ZnO, chromium dopant on a zinc site (CrZn), charge +2, spin 1, about C3v symmetry, nucleus: Zn with 4 O at 1.93 to 2.13 Å, 3.27 Å from the atom with the most spin, mean of 3 alike by DD-PBE0 on HSE06 geometries => ⁶⁷Zn quadrupolar coupling constant CQ 27.6 MHz, net unpaired spin inside the atomic Voronoi polyhedron 0.003 electrons
InGaZnO4 (P2/m), Ir on Ga's site, Ga and Zn ordered in rows, charge +3, spin 1/2, about Cs symmetry, nucleus: Zn with 4 O at 1.92 to 2.22 Å, 3.46 Å from the atom with the most spin, mean of 2 alike by DD-PBE0 on HSE06 geometries => ⁶⁷Zn quadrupolar coupling constant CQ 36.8 MHz, net unpaired spin inside the atomic Voronoi polyhedron -0.001 electrons